DFT results

O vacancy in the vicinity of the a-SiO<sub>2</sub>/a-La<sub>2</sub>O<sub>3</sub> interface (distance to interface 1 = 4.1 Å, in a-La<sub>2</sub>O<sub>3</sub>, La coordination number 4) was studied in r²SCAN (remark: one site in one model; the glass itself may hold the carrier; a lower electronic state wasn't relaxed; not converged with the cell's size; the same calculation in HSE06 missed its lab check), where its ε(+1/0) − E<sub>VBM</sub>, a-La<sub>2</sub>O<sub>3</sub> equals 3.37 eV. Within HISS, V_O + 2 F near the a-La<sub>2</sub>O<sub>3</sub>/a-HfO<sub>2</sub> interface (d<sub>int</sub> = 0.5 Å (in a-HfO<sub>2</sub>, from interface #1)) (remark: one site in one model; includes a wider rearrangement of the stack; involves a charge at which the stack's own anions bond to each other; its depth differs with its charge; the same calculation in HSE06 missed its lab check) is found to have an ε(+3/+2) − E<sub>VBM</sub>, a-La<sub>2</sub>O<sub>3</sub> of 1.48 eV and an ε(+2/0) − E<sub>VBM</sub>, a-La<sub>2</sub>O<sub>3</sub> of 1.71 eV.